DFT-r2SCAN predicts that an O atom (bonded to 2 In, 1 Ga and 1 Zn; 3.54 Å from the defect) at an O vacancy (charge 0; the missing O was bonded to 2 In and 2 Ga; nearest metals In at 1.6 Å, Ga at 2.0 Å, Ga at 2.4 Å, In at 2.6 Å and Zn at 2.9 Å) in non-crystalline InGaZnO$_{4}$ (remark: such values missed their lab check; a learned potential made the glass) has an electric quadrupole coupling constant C_Q of the O-17 nucleus of -1.84 MHz and a quadrupolar asymmetry parameter η$_{Q}$ of 0.70.